tetragonal Ta4Nb4Ru (I4/mmm, tetragonal) | DFT (r2SCAN) | size of the Nb NMR quadrupolar coupling CQ: 15.8 MHz | highest NQR transition frequency for Nb: 2.63 MHz | ruthenium electric field gradient (Vzz): 7.96 ×10²¹ V/m² | asymmetry parameter of the electric field gradient at Ru: 0.00 | size of the Ru NMR quadrupolar coupling CQ: 88.5 MHz | highest NQR transition frequency for Ru: 26.6 MHz
tetragonal LaCo2BP (I4mm, tetragonal) | DFT (r2SCAN) | size of the Co NMR quadrupolar coupling CQ: 29.7 MHz | highest NQR transition frequency for Co: 6.12 MHz | boron electric field gradient (Vzz): 1.37 ×10²¹ V/m² | asymmetry parameter of the electric field gradient at B: 0.00 | size of the B NMR quadrupolar coupling CQ: 1.34 MHz | highest NQR transition frequency for B: 0.670 MHz
orthorhombic ScCoIn2 (Cmcm, orthorhombic) | DFT (r2SCAN) | size of the Co NMR quadrupolar coupling CQ: 47.4 MHz | highest NQR transition frequency for Co: 10.0 MHz | indium electric field gradient (Vzz): -11.4 ×10²¹ V/m² | asymmetry parameter of the electric field gradient at In: 0.27 | size of the In NMR quadrupolar coupling CQ: 212 MHz | highest NQR transition frequency for In: 35.1 MHz
Cs3KTh2S6 (C2/m) | r²SCAN+rVV10 | size of the Th NMR quadrupolar coupling CQ: 1428 MHz | highest NQR transition frequency for Th: 420 MHz
tetragonal Ca2ScPt7Ge3 (I-4m2, tetragonal) | DFT (r2SCAN) | size of the Sc NMR quadrupolar coupling CQ: 1.58 MHz | highest NQR transition frequency for Sc: 0.338 MHz
LiCoTiSe3 (P21/m) | DFT (r2SCAN) | size of the Co NMR quadrupolar coupling CQ: 38.7 MHz | highest NQR transition frequency for Co: 8.26 MHz | titanium electric field gradient (Vzz): -2.58 ×10²¹ V/m² | asymmetry parameter of the electric field gradient at Ti: 0.05 | size of the Ti NMR quadrupolar coupling CQ: 15.4 MHz | highest NQR transition frequency for Ti: 3.30 MHz
orthorhombic SrCaZn10 (Pmmm, orthorhombic) | DFT (r2SCAN) | size of the Ca NMR quadrupolar coupling CQ: 0.827 MHz | highest NQR transition frequency for Ca: 0.175 MHz
CuAsBrCl6 (P1) | r²SCAN+U+rVV10 | size of the As NMR quadrupolar coupling CQ: 122 MHz | highest NQR transition frequency for As: 64.6 MHz | bromine electric field gradient (Vzz): 130 ×10²¹ V/m² | asymmetry parameter of the electric field gradient at Br: 0.01 | size of the Br NMR quadrupolar coupling CQ: 968 MHz | highest NQR transition frequency for Br: 484 MHz